First-principles data

DFT-r2SCAN gives SrCaS2O8 in R-3 (-0.8% uniaxial strain along [0001]) a reciprocal of the direction-averaged inverse hole effective mass of 2.906 m₀, a ΔE vs. the undeformed cell of 0.211 meV per atom and a σ<sub>uniaxial</sub> (tensile > 0) of -0.403 GPa.
r2SCAN+rVV10 gives C<sub>4</sub>H<sub>8</sub>N<sub>10</sub>O<sub>8</sub> in P-1 (+0.8% (010) biaxial strain) (remark: doubtful) a reciprocal of the direction-averaged inverse hole effective mass of 6.696 m₀.
PBEsol+D3 gives ilmenite-type ZnSnO<sub>3</sub> (-3% [0001] uniaxial strain, lateral dimensions fixed) a reciprocal of the direction-averaged inverse hole effective mass of 2.326 m₀, a ΔE vs. the undeformed cell of 6.633 meV per atom and a σ<sub>uniaxial</sub> (tensile > 0) of -6.791 GPa.
DFT-PBEsol gives CaSbO<sub>3</sub> in C2/m a reciprocal of the direction-averaged inverse hole effective mass of 1.041 m₀, an arithmetic mean of the Voigt and Reuss shear moduli of 51.58 GPa, a Hill-averaged Young's modulus of 137.9 GPa, a polycrystalline Poisson's ratio ν (Hill average) of 0.337 and a longitudinal sound velocity v<sub>l</sub> (polycrystalline) of 6.369 km/s.